DFT results

| crystal | system | functional | remark | result |
|---|---|---|---|---|
| Ga-Zn-O in the amorphous phase (Ga:Zn at. ratio 1:5) | Zn atom (with a share of the trapped electrons; neighbours O at 1.91, 1.97 and 2.25 Å; nearest metal Zn at 2.49 Å; 4.9 Å from the defect) at interstitial H (charge -1; as a hydroxyl; nearest metals Zn at 2.5 Å, Zn at 2.5 Å, Zn at 2.8 Å, Zn at 2.9 Å and Ga at 3.0 Å) | LAK ΔSCF on r2SCAN geometries | not checked against measurements; a learned potential made the glass; metals trap two of the electrons, and in HSE06 such forms are almost never as stable as charge +1; includes a lasting rearrangement of the glass; without the cell's charged background, about 0.2 eV higher per unit of positive charge | core-level Zn 2p binding-energy shift (relative to its element's mean in the defect-free film) 0.20 eV |
| Ga-Zn-O in the amorphous phase (Ga:Zn at. ratio 1:2) | Zn atom (with a share of the trapped electrons; neighbours O at 2.08 and 2.21 Å; H at 1.69 Å; nearest metal Ga at 2.52 Å; 1.36 Å from the defect) at an O vacancy holding one H (charge -1; as H on metal; the missing O was bonded to 1 Ga and 2 Zn; nearest metals Zn at 1.4 Å, Ga at 1.6 Å, Zn at 2.3 Å, Zn at 3.2 Å and Zn at 3.3 Å) | LAK ΔSCF on r2SCAN geometries | not checked against measurements; a learned potential made the glass; metals trap two of the electrons, and in HSE06 such forms are almost never as stable as charge +1; without the cell's charged background, about 0.2 eV higher per unit of positive charge | core-level Zn 2p binding-energy shift (relative to its element's mean in the defect-free film) 0.21 eV |
| amorphous In-Ga-Zn oxide (In:Ga:Zn = 1:1:2) | Zn atom (neighbours O at 1.94, 1.94 and 2.03 Å; H at 1.76 Å; nearest metal In at 3.08 Å; 1.76 Å from the defect) at an O vacancy holding two H (charge +2; as one H on metal and a hydroxyl; the missing O was bonded to 2 In and 2 Zn; nearest metals Zn at 1.9 Å, In at 2.2 Å, In at 2.5 Å, Zn at 2.6 Å and Ga at 3.3 Å) | r2SCAN ΔSCF | not checked against measurements; a learned potential made the glass; without the cell's charged background, about 0.2 eV higher per unit of positive charge | core-level Zn 2p binding-energy shift (relative to its element's mean in the defect-free film) 0.42 eV |
| amorphous phase of In-Ga-Zn-O with 10:1:1 cation stoichiometry | Zn atom (neighbours O at 1.93, 1.93, 1.96 and 2.08 Å; nearest metal In at 2.95 Å; 2.21 Å from the defect) at an O vacancy (charge +2; the missing O was bonded to 3 In and 1 Zn; nearest metals In at 2.0 Å, Zn at 2.2 Å, In at 2.2 Å, In at 2.9 Å and Zn at 3.1 Å) | LAK ΔSCF on r2SCAN geometries | not checked against measurements; a learned potential made the glass; includes a lasting rearrangement of the glass; without the cell's charged background, about 0.2 eV higher per unit of positive charge | core-level Zn 2p binding-energy shift (relative to its element's mean in the defect-free film) 0.26 eV |
| In-Zn-O in the amorphous phase (In:Zn at. ratio 1:5) | Zn atom (neighbours O at 1.88, 2.03 and 2.20 Å; H at 1.56 Å; nearest metal Zn at 2.59 Å; 1.56 Å from the defect) at an O vacancy holding one H (charge -1; as H on metal; the missing O was bonded to 1 In and 3 Zn; nearest metals Zn at 1.6 Å, Zn at 1.9 Å, In at 2.1 Å, Zn at 2.5 Å and Zn at 3.1 Å) | HSE06 ΔSCF on r2SCAN geometries | not checked against measurements; a learned potential made the glass; it may ionize in a larger cell; metals trap two of the electrons, and in HSE06 such forms are almost never as stable as charge +1; without the cell's charged background, about 0.2 eV higher per unit of positive charge | core-level Zn 2p binding-energy shift (relative to its element's mean in the defect-free film) 0.22 eV |
| a-Al₂O₃ on a-InGaZnO₄ | Zn atom (bonded to 1 H at 1.63 Å and 3 O at 1.97 to 2.03 Å; bonded to the added H; 5.9 Å into the amorphous InGaZnO4 from the interface) at an O vacancy with added 2 H (charge +2; 6.8 Å into the amorphous InGaZnO4 from the interface) in a stack | PBEsol ΔSCF on HSE06 geometries | atoms' shifts narrowly missed their lab check; one small model of the interface; includes a wider rearrangement of the stack; atoms move off their sites | core-level Zn 2p binding-energy shift (relative to the same atom without the defect) 0.47 eV; initial-state part of the Zn 2p shift (relative to the same atom without the defect) 0.90 eV; final-state (screening) part of the Zn 2p shift (relative to the same atom without the defect) -0.43 eV |
| amorphous phase of In-Ga-Zn-O with 2:1:3 cation stoichiometry | Zn atom (neighbours O at 1.94, 1.98 and 2.01 Å; H at 1.67 Å; nearest metal Zn at 2.79 Å; 1.67 Å from the defect) at an O vacancy holding one H (charge +1; as H on metal; the missing O was bonded to 1 In and 2 Zn; nearest metals Zn at 1.8 Å, In at 2.0 Å, Zn at 2.6 Å, Zn at 3.4 Å and Zn at 3.4 Å) | r2SCAN ΔSCF | not checked against measurements; a learned potential made the glass; without the cell's charged background, about 0.2 eV higher per unit of positive charge | core-level Zn 2p binding-energy shift (relative to its element's mean in the defect-free film) 0.51 eV |
| underdense amorphous InGaZnO₄ of density 4.75 g/cm³ | Zn atom (neighbours O at 1.86, 1.93, 2.05 and 2.08 Å; nearest metal In at 2.84 Å; 2.71 Å from the defect) at an O vacancy (charge +2; the missing O was bonded to 2 Ga and 2 Zn; nearest metals Ga at 1.7 Å, Zn at 2.1 Å, Ga at 2.5 Å, Zn at 2.7 Å and Ga at 3.1 Å) | LAK ΔSCF on r2SCAN geometries | not checked against measurements; a learned potential made the glass; includes a lasting rearrangement of the glass; without the cell's charged background, about 0.2 eV higher per unit of positive charge | core-level Zn 2p binding-energy shift (relative to its element's mean in the defect-free film) 0.28 eV |
| In-Zn-O in the amorphous phase (In:Zn at. ratio 1:2) | Zn atom (with a share of the trapped electrons; neighbours O at 1.92, 2.03 and 2.09 Å; nearest metal Zn at 2.58 Å; 1.6 Å from the defect) at an O vacancy (charge 0; the missing O was bonded to 3 In and 2 Zn; nearest metals Zn at 1.6 Å, In at 1.9 Å, In at 2.4 Å, Zn at 2.4 Å and In at 2.7 Å) | LAK ΔSCF on r2SCAN geometries | not checked against measurements; a learned potential made the glass; includes a lasting rearrangement of the glass | core-level Zn 2p binding-energy shift (relative to its element's mean in the defect-free film) -0.26 eV |
| In-Zn-O in the amorphous phase (In:Zn at. ratio 2:1) | Zn atom (neighbours O at 1.89, 1.89, 1.91 and 2.47 Å; nearest metal Zn at 3.02 Å), defect-free, quenched sample 3 | r2SCAN ΔSCF | not checked against measurements; a learned potential made the glass | core-level Zn 2p binding-energy shift (relative to its element's mean in the defect-free film) 0.52 eV |
| Ga-Zn-O in the amorphous phase (Ga:Zn at. ratio 2:1) | Zn atom (neighbours O at 1.91, 1.93, 1.99 and 2.05 Å; nearest metal Zn at 2.97 Å; 2.57 Å from the defect) at interstitial H (charge +1; as a hydroxyl; nearest metals Ga at 2.4 Å, Ga at 2.6 Å, Zn at 2.6 Å, Ga at 2.6 Å and Zn at 3.2 Å) | LAK ΔSCF on r2SCAN geometries | not checked against measurements; a learned potential made the glass; without the cell's charged background, about 0.2 eV higher per unit of positive charge | core-level Zn 2p binding-energy shift (relative to its element's mean in the defect-free film) -0.20 eV |
| amorphous phase of In-Ga-Zn-O with 1:4:1 cation stoichiometry | Zn atom (neighbours O at 1.93, 1.94, 2.00 and 2.00 Å; nearest metal Ga at 3.00 Å), defect-free, quenched sample 4 | r2SCAN ΔSCF | not checked against measurements; a learned potential made the glass | core-level Zn 2p binding-energy shift (relative to its element's mean in the defect-free film) -0.29 eV |
| In-Zn-O in the amorphous phase (In:Zn at. ratio 1:3) | Zn atom (with a share of the trapped electrons; neighbours O at 1.93 and 1.97 Å; nearest metal Zn at 2.37 Å; 1.53 Å from the defect) at an O vacancy with one H 3.2 Å away (charge -1; as H on metal; the missing O was bonded to 4 Zn; the metals nearest to the vacant site are Zn at 1.5 Å, Zn at 1.6 Å, Zn at 2.0 Å, Zn at 2.7 Å and Zn at 3.2 Å) | HSE06 ΔSCF on r2SCAN geometries | not checked against measurements; a learned potential made the glass; it may ionize in a larger cell; metals trap two of the electrons, and in HSE06 such forms are almost never as stable as charge +1; without the cell's charged background, about 0.2 eV higher per unit of positive charge | core-level Zn 2p binding-energy shift (relative to its element's mean in the defect-free film) 0.17 eV |
| Ga-Zn-O in the amorphous phase (Ga:Zn at. ratio 1:1) | Zn atom (with a share of the trapped electrons; neighbours O at 1.88, 2.09 and 2.23 Å; nearest metal Ga at 2.34 Å; 1.87 Å from the defect) at an O vacancy (charge 0; the missing O was bonded to 2 Ga and 1 Zn; nearest metals Ga at 1.4 Å, Zn at 1.9 Å, Ga at 2.0 Å, Ga at 3.3 Å and Ga at 3.4 Å) | HSE06 ΔSCF on r2SCAN geometries | not checked against measurements; a learned potential made the glass | core-level Zn 2p binding-energy shift (relative to its element's mean in the defect-free film) -0.50 eV |
| amorphous phase of In-Ga-Zn-O with 1:3:6 cation stoichiometry | Zn atom (neighbours O at 1.83, 1.88 and 1.89 Å; nearest metal Zn at 2.99 Å; 2.62 Å from the defect) at an O vacancy (charge +2; the missing O was bonded to 4 Zn; nearest metals Zn at 2.1 Å, Zn at 2.6 Å, Zn at 2.8 Å, Zn at 2.9 Å and Ga at 3.5 Å) | r2SCAN ΔSCF | not checked against measurements; a learned potential made the glass; without the cell's charged background, about 0.2 eV higher per unit of positive charge | core-level Zn 2p binding-energy shift (relative to its element's mean in the defect-free film) 0.74 eV |